Computed values

At the DFT (r2SCAN) level, monoclinic ordered W0.5Mo0.5O3 (space group P2_1, #4) (ε = +2.25% along [100], all other strain components zero) shows an energy relative to the unstrained cell of 2.221 meV/atom and a uniaxial stress, positive in tension of 2.571 GPa.

At the DFT (r2SCAN) level, trigonal titanium tantalum niobium nitride TiTa2Nb3N6 (space group P3m1, #156) (under biaxial strain of +0.8% in the (0001) plane) shows a calculated band gap of 0.0 eV.

At the SevenNet-0 (machine-learned potential) level, monoclinic SiCO4 (space group P2, #3) (under biaxial strain of +4.5% in the (001) plane) shows a lowest optical phonon at the zone centre (negative if imaginary) of 80.06 cm⁻¹.

According to PET-OMat-S (machine-learned potential), HfZrN2 (space group P3m1) has a volume of 12 Å³ per atom.

According to DFT-LDA, trigonal ordered Ge0.75Si0.25 (space group P3m1, #156) has an energy of formation of 0.0 eV per atom.

At the optB88-vdW level, HfO2 (space group Pbcn) (remark: doubtful) shows a hole mass (harmonic mean over directions) of 3.263 m_e.

At the DFT (PBEsol) level, trigonal titanium vanadium molybdenum nitride TiVMoN3 (space group P3m1, #156) (at 2 gigapascals) shows a volume of 9 Å³ per atom.

According to DFT (r2SCAN), monoclinic tantalum tungsten carbide Ta3W2C5 (space group C2/m, #12) has a mean distance from the W site to its 6 nearest neighbours of 2.224 Å.